Calculations on Fe$_{15}$Pd [Pm-3m, #221] with r2SCAN meta-GGA yield an unscreened Drude plasma energy of 5.85 eV, a lowest plasmon energy ħω_pl of 8.93 eV, a −ε$_{1}$/ε$_{2}$ at 633 nm of 0.13, a solar absorptance at zero transmittance of 38 %, a light transmittance τ$_{v}$ of a 10 nm layer of 25 % and a mean interband ε″ (800–2500 nm) of 23. Calculations on HfRh5In4 [P4/mmm] with r2SCAN meta-GGA yield an unscreened Drude plasma energy of 3.63 eV, a smallest principal value of unscreened ħω_p of 2.52 eV, a lowest plasmon energy ħω_pl of 12.57 eV, a solar absorptance at zero transmittance of 48 %, a light transmittance τ$_{v}$ of a 10 nm layer of 31 % and a width of the hyperbolic frequency range of 0.00 eV. With r2SCAN meta-GGA, we obtain for YW$_{3}$B$_{4}$ [Pmm2, #25] an unscreened Drude plasma energy of 3.12 eV, a smallest principal value of unscreened ħω_p of 2.55 eV, a lowest plasmon energy ħω_pl of 21.58 eV, a solar absorptance at zero transmittance of 45 %, a light transmittance τ$_{v}$ of a 10 nm layer of 17 % and a width of the hyperbolic frequency range of 0.00 eV. With r2SCAN meta-GGA, we obtain for MgPd9Ga2 [P4/mmm] an unscreened Drude plasma energy of 4.51 eV, a smallest principal value of unscreened ħω_p of 4.17 eV, a −ε$_{1}$/ε$_{2}$ at 633 nm of 0.09, a solar absorptance at zero transmittance of 35 %, a light transmittance τ$_{v}$ of a 10 nm layer of 17 % and a width of the hyperbolic frequency range of 0.00 eV. With r2SCAN meta-GGA, we obtain for CaLaRhGe$_{2}$ [C2/m, #12] an unscreened Drude plasma energy of 2.37 eV, a smallest principal value of unscreened ħω_p of 1.19 eV, a lowest plasmon energy ħω_pl of 13.83 eV, a solar absorptance at zero transmittance of 50 %, a light transmittance τ$_{v}$ of a 10 nm layer of 32 % and a width of the hyperbolic frequency range of 0.00 eV. Calculations on CaNiRhP$_{2}$ [I4/mmm, #139] with r2SCAN meta-GGA yield an unscreened Drude plasma energy of 3.71 eV, a smallest principal value of unscreened ħω_p of 1.38 eV, a lowest plasmon energy ħω_pl of 18.96 eV, a −ε$_{1}$/ε$_{2}$ at 633 nm of 0.29, a solar absorptance at zero transmittance of 44 % and a light transmittance τ$_{v}$ of a 10 nm layer of 30 %. Calculations on MgCu$_{8}$In$_{3}$ [R3m, #160] with r2SCAN meta-GGA yield an unscreened Drude plasma energy of 6.38 eV, a lowest plasmon energy ħω_pl of 12.46 eV, a −ε$_{1}$/ε$_{2}$ at 633 nm of 0.54, a solar absorptance at zero transmittance of 29 %, a light transmittance τ$_{v}$ of a 10 nm layer of 16 % and a width of the hyperbolic frequency range of 0.00 eV. Calculations on holmium tetraboride [P4/mbm, #127] with r2SCAN meta-GGA yield an unscreened Drude plasma energy of 3.43 eV, a smallest principal value of unscreened ħω_p of 2.93 eV, a lowest plasmon energy ħω_pl of 2.34 eV, an extent of the optically clear region above the plasmon energy of 0.00 eV, a solar absorptance at zero transmittance of 50 % and a light transmittance τ$_{v}$ of a 10 nm layer of 51 %. Calculations on Ti2Ni2Sn [P42/mnm] with r2SCAN meta-GGA yield an unscreened Drude plasma energy of 1.95 eV, a smallest principal value of unscreened ħω_p of 1.84 eV, a lowest plasmon energy ħω_pl of 16.38 eV, a −ε$_{1}$/ε$_{2}$ at 633 nm of 0.07, a solar absorptance at zero transmittance of 40 % and a light transmittance τ$_{v}$ of a 10 nm layer of 18 %. Calculations on Ba$_{2}$CaGa$_{3}$Sn$_{4}$ [P-4m2, #115] with r2SCAN meta-GGA yield an unscreened Drude plasma energy of 3.81 eV, a smallest principal value of unscreened ħω_p of 3.42 eV, a lowest plasmon energy ħω_pl of 11.24 eV, a −ε$_{1}$/ε$_{2}$ at 633 nm of 0.15, a solar absorptance at zero transmittance of 41 % and a light transmittance τ$_{v}$ of a 10 nm layer of 24 %. Calculations on MgRh2Sn [P4/mmm] with r2SCAN meta-GGA yield an unscreened Drude plasma energy of 3.66 eV, a smallest principal value of unscreened ħω_p of 3.26 eV, a lowest plasmon energy ħω_pl of 17.43 eV, a solar absorptance at zero transmittance of 45 %, a light transmittance τ$_{v}$ of a 10 nm layer of 26 % and a width of the hyperbolic frequency range of 0.00 eV. Calculations on Hf3Mo3As2P [P-62m] with r2SCAN meta-GGA yield an unscreened Drude plasma energy of 2.52 eV, a smallest principal value of unscreened ħω_p of 1.93 eV, a lowest plasmon energy ħω_pl of 21.19 eV, a solar absorptance at zero transmittance of 50 %, a light transmittance τ$_{v}$ of a 10 nm layer of 18 % and a width of the hyperbolic frequency range of 0.00 eV. Calculations on Ga$_{8}$Ge [Fmmm, #69] with r2SCAN meta-GGA yield an unscreened Drude plasma energy of 9.53 eV, a smallest principal value of unscreened ħω_p of 9.03 eV, a lowest plasmon energy ħω_pl of 14.56 eV, a −ε$_{1}$/ε$_{2}$ at 633 nm of 1.8, a solar absorptance at zero transmittance of 11 % and a light transmittance τ$_{v}$ of a 10 nm layer of 9 %. With r2SCAN meta-GGA, we obtain for Nb$_{3}$Rh [Fm-3m, #225] an unscreened Drude plasma energy of 4.31 eV, a lowest plasmon energy ħω_pl of 10.80 eV, a −ε$_{1}$/ε$_{2}$ at 633 nm of 0.37, a solar absorptance at zero transmittance of 29 %, a light transmittance τ$_{v}$ of a 10 nm layer of 9 % and a mean interband ε″ (800–2500 nm) of 72. With r2SCAN meta-GGA, we obtain for trigonal Co₂Ge₂ScY [P-3m1, No. 164] an unscreened Drude plasma energy of 3.71 eV, a smallest principal value of unscreened ħω_p of 3.11 eV, a lowest plasmon energy ħω_pl of 16.03 eV, a solar absorptance at zero transmittance of 52 %, a light transmittance τ$_{v}$ of a 10 nm layer of 34 % and a width of the hyperbolic frequency range of 0.00 eV. With r2SCAN meta-GGA, we obtain for Sr3Au4In2 [C2/m] an unscreened Drude plasma energy of 3.74 eV, a smallest principal value of unscreened ħω_p of 2.65 eV, a lowest plasmon energy ħω_pl of 8.35 eV, a −ε$_{1}$/ε$_{2}$ at 633 nm of 0.27, a solar absorptance at zero transmittance of 38 % and a light transmittance τ$_{v}$ of a 10 nm layer of 34 %. Calculations on NiIr2Ge3 [R-3c] with r2SCAN meta-GGA yield an unscreened Drude plasma energy of 5.45 eV, a smallest principal value of unscreened ħω_p of 4.51 eV, a lowest plasmon energy ħω_pl of 19.58 eV, a −ε$_{1}$/ε$_{2}$ at 633 nm of 0.52, a solar absorptance at zero transmittance of 39 % and a light transmittance τ$_{v}$ of a 10 nm layer of 31 %. With r2SCAN meta-GGA, we obtain for PdCu2Zn4 [I4/mmm] an unscreened Drude plasma energy of 7.15 eV, a smallest principal value of unscreened ħω_p of 6.99 eV, a lowest plasmon energy ħω_pl of 12.61 eV, a −ε$_{1}$/ε$_{2}$ at 633 nm of 3.2, a solar absorptance at zero transmittance of 18 % and a light transmittance τ$_{v}$ of a 10 nm layer of 45 %. Calculations on Ir2ZnIn [P4/mmm] with r2SCAN meta-GGA yield an unscreened Drude plasma energy of 6.18 eV, a smallest principal value of unscreened ħω_p of 5.79 eV, a lowest plasmon energy ħω_pl of 18.66 eV, a solar absorptance at zero transmittance of 42 %, a light transmittance τ$_{v}$ of a 10 nm layer of 27 % and a width of the hyperbolic frequency range of 0.00 eV. With r2SCAN meta-GGA, we obtain for Y$_{3}$AgGa$_{3}$ [C2/m, #12] an unscreened Drude plasma energy of 2.38 eV, a smallest principal value of unscreened ħω_p of 1.89 eV, a lowest plasmon energy ħω_pl of 13.26 eV, a −ε$_{1}$/ε$_{2}$ at 633 nm of 0.19, a solar absorptance at zero transmittance of 46 % and a light transmittance τ$_{v}$ of a 10 nm layer of 36 %. Calculations on Rh$_{2}$PdAl$_{8}$ [P-1, #2] with r2SCAN meta-GGA yield an unscreened Drude plasma energy of 4.88 eV, a smallest principal value of unscreened ħω_p of 3.78 eV, a lowest plasmon energy ħω_pl of 18.10 eV, a −ε$_{1}$/ε$_{2}$ at 633 nm of 0.11, a solar absorptance at zero transmittance of 40 % and a light transmittance τ$_{v}$ of a 10 nm layer of 28 %. Calculations on Hf2TaNi [P4/mmm] with r2SCAN meta-GGA yield an unscreened Drude plasma energy of 3.75 eV, a smallest principal value of unscreened ħω_p of 3.02 eV, a lowest plasmon energy ħω_pl of 18.83 eV, a −ε$_{1}$/ε$_{2}$ at 633 nm of 0.37, a solar absorptance at zero transmittance of 36 % and a light transmittance τ$_{v}$ of a 10 nm layer of 20 %. With r2SCAN meta-GGA, we obtain for Ta$_{2}$VMo [Fm-3m, #225] an unscreened Drude plasma energy of 5.09 eV, a lowest plasmon energy ħω_pl of 14.87 eV, a solar absorptance at zero transmittance of 39 %, a light transmittance τ$_{v}$ of a 10 nm layer of 24 % and a mean interband ε″ (800–2500 nm) of 46. Calculations on Sr$_{8}$Pt$_{2}$Au$_{3}$ [Cmmm, #65] with r2SCAN meta-GGA yield an unscreened Drude plasma energy of 2.27 eV, a smallest principal value of unscreened ħω_p of 2.12 eV, a lowest plasmon energy ħω_pl of 9.85 eV, a −ε$_{1}$/ε$_{2}$ at 633 nm of 0.95, a solar absorptance at zero transmittance of 42 % and a light transmittance τ$_{v}$ of a 10 nm layer of 53 %. With r2SCAN meta-GGA, we obtain for La2Zn3Ga5 [P-4m2] an unscreened Drude plasma energy of 3.72 eV, a smallest principal value of unscreened ħω_p of 2.97 eV, a lowest plasmon energy ħω_pl of 13.23 eV, a −ε$_{1}$/ε$_{2}$ at 633 nm of 0.16, a solar absorptance at zero transmittance of 36 % and a light transmittance τ$_{v}$ of a 10 nm layer of 17 %. With r2SCAN meta-GGA, we obtain for Mg3NbPt12 [P4/mmm] an unscreened Drude plasma energy of 4.16 eV, a smallest principal value of unscreened ħω_p of 3.36 eV, a lowest plasmon energy ħω_pl of 21.46 eV, a −ε$_{1}$/ε$_{2}$ at 633 nm of 0.19, a solar absorptance at zero transmittance of 36 % and a light transmittance τ$_{v}$ of a 10 nm layer of 13 %. Calculations on CaIr$_{2}$Al$_{9}$ [I4$_{1}$/amd, #141] with r2SCAN meta-GGA yield an unscreened Drude plasma energy of 2.64 eV, a smallest principal value of unscreened ħω_p of 2.15 eV, a lowest plasmon energy ħω_pl of 17.28 eV, a solar absorptance at zero transmittance of 40 %, a light transmittance τ$_{v}$ of a 10 nm layer of 17 % and a width of the hyperbolic frequency range of 0.00 eV. With r2SCAN meta-GGA, we obtain for HfZrPd [P4/nmm, #129] an unscreened Drude plasma energy of 4.47 eV, a smallest principal value of unscreened ħω_p of 3.96 eV, a lowest plasmon energy ħω_pl of 12.80 eV, a −ε$_{1}$/ε$_{2}$ at 633 nm of 0.17, a solar absorptance at zero transmittance of 39 % and a light transmittance τ$_{v}$ of a 10 nm layer of 19 %. Calculations on Y$_{3}$TaPd$_{12}$ [P4/mmm, #123] with r2SCAN meta-GGA yield an unscreened Drude plasma energy of 3.43 eV, a lowest plasmon energy ħω_pl of 9.55 eV, a solar absorptance at zero transmittance of 48 %, a light transmittance τ$_{v}$ of a 10 nm layer of 16 %, a width of the hyperbolic frequency range of 0.00 eV and a mean interband ε″ (800–2500 nm) of 13. With r2SCAN meta-GGA, we obtain for LaPtAgSn$_{2}$ [P4/nmm, #129] an unscreened Drude plasma energy of 4.71 eV, a smallest principal value of unscreened ħω_p of 3.73 eV, a lowest plasmon energy ħω_pl of 12.43 eV, a solar absorptance at zero transmittance of 45 %, a light transmittance τ$_{v}$ of a 10 nm layer of 29 % and a width of the hyperbolic frequency range of 0.00 eV. Calculations on Ca$_{3}$Ni$_{2}$In$_{7}$ [Cmmm, #65] with r2SCAN meta-GGA yield an unscreened Drude plasma energy of 3.95 eV, a smallest principal value of unscreened ħω_p of 3.14 eV, a lowest plasmon energy ħω_pl of 11.43 eV, a −ε$_{1}$/ε$_{2}$ at 633 nm of 0.91, a solar absorptance at zero transmittance of 32 % and a light transmittance τ$_{v}$ of a 10 nm layer of 29 %. Calculations on WMnPt$_{2}$ [P4/mmm, #123] with r2SCAN meta-GGA yield an unscreened Drude plasma energy of 4.43 eV, a smallest principal value of unscreened ħω_p of 3.30 eV, a solar absorptance at zero transmittance of 39 %, a light transmittance τ$_{v}$ of a 10 nm layer of 16 %, a width of the hyperbolic frequency range of 0.00 eV and a mean interband ε″ (800–2500 nm) of 45.